Computed values

Compound & Space group & Case & Method & Remark & E_f [eV atom⁻¹] & experiment \\
\hline
K4ZnAsP & R3m & - & PBE+D3 & - & -0.47 & - \\
wurtzite silicon carbide & - & started as wurtzite & PBE+D3(BJ) & doubtful: it includes the strain energy of another functional's geometry & -0.36 & SiC (phase not stated): formation enthalpy = -0.325 eV/atom (298 K) \\
HfMoC & R3m & - & GGA-PBEsol & - & -0.43 & - \\
HgZn2SeTe2 & I-4m2 & - & GGA-PBEsol & - & -0.36 & - \\
WMoSi4 & P4/mmm & - & GGA-PBEsol & - & -0.53 & - \\
HfZr2TiN4 & P4/mmm & - & GGA-PBEsol & - & -1.87 & - \\
AgSn2 & Fm-3m & - & MACE-MPA-0 (machine-learned potential) & - & 0.02 & - \\
LaNi2P2 & I4/mmm & - & GGA-PBEsol & - & -1.08 & - \\
Zr2VCN2 & I4mm & - & PET-OMAD-S (machine-learned potential) & - & -1.29 & - \\
BeZnS2 & P3m1 & - & SevenNet-0 (machine-learned potential) & - & -0.88 & - \\
Si5Sn & R32 & - & vdW-DF-cx & - & 0.40 & - \\
CaCP2 & R-3m & - & GGA-PBE & doubtful: it includes the strain energy of another functional's geometry & -0.07 & - \\
Lu2ZrB6 & R-3m & - & TPSS & doubtful: it includes the strain energy of another functional's geometry & -0.90 & - \\
AgCuSi & P6_3/mmc & - & GGA-PBE & doubtful: it includes the strain energy of another functional's geometry & 0.21 & - \\
Ti2RuCu & P4/mmm & - & GGA-PBEsol & - & -0.39 & - \\
WSi & Pm-3m & - & GGA-PBE & - & 0.13 & - \\
zinc-blende ZnTe & - & - & GGA-PBEsol & - & -0.40 & formation enthalpy = -30 kcal/mol, or -0.65 eV/atom (298 K) \\
CsK2P & Fm-3m & - & GGA-PBEsol & - & -0.18 & - \\
Ga2PAs & R-3m & - & MACE-MPA-0 (machine-learned potential) & - & -0.07 & - \\
RhCu & Pmmn & - & PET-OMAD-S (machine-learned potential) & - & 0.06 & - \\
Ru3Ir & P-6m2 & - & MACE-MPA-0 (machine-learned potential) & - & -0.01 & - \\
ZrMoN2 & P-6m2 & - & r2SCAN meta-GGA & - & -1.00 & - \\
HfMoWC2 & R3m & - & PBE+rVV10L & doubtful: it includes the strain energy of another functional's geometry & -0.23 & - \\
CaRh2Si2 & I4/mmm & - & r2SCAN meta-GGA & doubtful: it includes the strain energy of another functional's geometry & -1.04 & - \\
TiMo2 & I4/mmm & - & GGA-PBE & - & -0.15 & - \\
RbO3F & R3m & - & SevenNet-l3i5+D3(BJ) (machine-learned potential) & - & -0.32 & - \\
Ni2RuAl3 & P-3m1 & - & GGA-PBEsol & - & -0.66 & - \\
TaNbC2 & P4/nmm & 2 + 2 superlattice & r2SCAN meta-GGA & - & -0.72 & - \\
TaWSi & P3m1 & - & GGA-PBEsol & - & 0.18 & - \\
MgZnSe2 & P3m1 & - & DFT-LDA & - & -0.93 & - \\
AlWCAs & P3m1 & - & LAK & - & 0.34 & - \\
Ta3NbC4 & P4/mmm & - & LDA+SOC & doubtful: it includes the strain energy of another functional's geometry & -0.63 & - \\